Computed values

| Compound | Symmetry | Functional | Formation energy per atom [eV atom⁻¹] |
|---|---|---|---|
| Ga2 Se1 Te2 | Imm2 | hybrid DFT (HSE06) | -0.5 |
| Cd2ZnTe3 | Immm | DFT (PBEsol) | -0.2 |